(001)-oriented VTa₂C₃ surface (Immm), 4.7 Å slab by PBE => D(E) averaged from about 0.2 eV below to about 0.2 eV above EF 0.752 states/eV per atom
CdPt₂Sr₂ (Immm) by PBEsol => D(E) averaged from about 0.2 eV below to about 0.2 eV above EF 0.441 states/eV per atom
NiPd (C2/m) by PBEsol => D(E) averaged from about 0.2 eV below to about 0.2 eV above EF 1.520 states/eV per atom, ⟨vF⟩ 2.395 10⁵ m/s, spin polarisation of the electronic states near the Fermi level -76.65 %, maximum site-projected spin moment 0.815 μ_B
(100)-oriented SnNiCu₂ surface (Ama2), 6.5 Å slab by PBE (remark: doubtful) => D(E) averaged from about 0.2 eV below to about 0.2 eV above EF 0.594 states/eV per atom
Fe2Co (Fmmm), (010) surface, 7.9 Å film by AM05 => D(E) averaged from about 0.2 eV below to about 0.2 eV above EF 0.935 states/eV per atom, spin polarisation of the electronic states near the Fermi level -50.69 %, maximum site-projected spin moment 2.715 μ_B
(110)-oriented β1-AlCu₃ surface (Fm3̄m), 6.2 Å slab by r2SCAN => D(E) averaged from about 0.2 eV below to about 0.2 eV above EF 0.309 states/eV per atom
aluminum arsenide (AlAs), (001)-oriented slab, ≈8 Å thick, Al → In substitution at the outermost Al sites by PBE => D(E) averaged from about 0.2 eV below to about 0.2 eV above EF 0.407 states/eV per atom
(111)-oriented fluorite-type nickel disilicide surface, 18.7 Å slab by r2SCAN => D(E) averaged from about 0.2 eV below to about 0.2 eV above EF 0.285 states/eV per atom
(100)-oriented TiSi2-type titanium digermanide surface, 3.7 Å slab by LDA => D(E) averaged from about 0.2 eV below to about 0.2 eV above EF 0.761 states/eV per atom
(010)-oriented Nb₂Ta₂CN₃ surface (C2/m), 7.5 Å slab by r2SCAN => D(E) averaged from about 0.2 eV below to about 0.2 eV above EF 0.552 states/eV per atom
TiGeSi (C2/c) by PBEsol => D(E) averaged from about 0.2 eV below to about 0.2 eV above EF 0.366 states/eV per atom
(100)-oriented Al₂NiPt surface (I4/mmm), 6.2 Å slab by PBEsol => D(E) averaged from about 0.2 eV below to about 0.2 eV above EF 0.418 states/eV per atom